First-principles data

Si2Sn [No. 8], In-for-Sn substitution (In_Sn) (site 3 of 4), 1-in-12 replacement | PBEsol | substitution energy E_sub: 0.33 eV